Within hybrid DFT (HSE06), tetragonal Ag₂Cu₃ [#129] (remark: doubtful: it includes the strain energy of another functional's geometry) is found to have a formation enthalpy of 0.0 eV per atom.